{"formula": "monoclinic HfO2", "case": "Zr_{Hf}-Nb_{Hf}, charge 0, spin 1/2, about C1 symmetry, nucleus: Zr with 7 O at 2.04 to 2.27 Å, part of the defect, 3.92 Å from the atom with the most spin", "xc": "DD-PBE0 on HSE06 geometries", "net spin on the atom (in its Voronoi cell) [electrons]": 0.010}
{"formula": "Ni", "sg": "Fm-3m", "case": "A step (close-packed, with a square microfacet) on the (111) surface, unreconstructed, one layer high, from the vicinal (557) surface with terraces 12.0 Å wide, for the Ni atom with 10 neighbours within 2.94 Å", "xc": "PBEsol", "outward displacement from the bulk site (normal to the vicinal surface) [Å]": 0.06, "mean change in its bond lengths from the bulk [%]": 0.2, "centre of its occupied d states (relative to the Fermi level) [eV]": -1.86, "atomic magnetic moment [μB]": 0.67}
{"formula": "the reactant complex of the gas-phase abstraction Hf(CH3O)4 + F → Hf(CH3O)3(HCHO) + HF", "case": "doublet", "xc": "r²SCAN-D4//ωB97X-D3(BJ)", "remark": "not checked against measurements", "enthalpy at 298 K relative to the separated reactants [kJ/mol]": -246.6}
{"formula": "carbon on oxygen's site with extra hydrogen near the interface of amorphous SiO2 on amorphous InGaZnO4, model 2", "case": "6.6 Å from interface 1 on the amorphous InGaZnO4 side", "xc": "HISS", "remark": "one site in one model; shallow levels aren't counted; the passivant doesn't stay bonded at the defect; includes a wider rearrangement of the stack; its depth differs with its charge", "stable charge with the Fermi level at the VBM of amorphous InGaZnO4 [e]": 7, "stable charge with the Fermi level at the CBM of amorphous InGaZnO4 [e]": -1}